Calculated properties

orthorhombic SbBN2 (#59)
functional: DFT-PBE
density: 5.494 g/cm³
mean distance to the nearest neighbour: 1.642 Å
lattice constant a: 2.734 Å
lattice constant b: 4.644 Å
lattice constant c: 7.643 Å
mean distance from the Sb site to its 3 nearest neighbours: 2.272 Å